| Formula | Space group | Functional | DOS near EF (about ±0.2 eV) [states/eV per atom] |
|---|---|---|---|
| Pt2NiTi3 | R3m | DFT (PBEsol) | 1.060 |